With rev-vdW-DF2, we obtain for Tl2ClI (Amm2) (-1.6% biaxial strain in the (001) plane) a volume of 35 Å³/atom.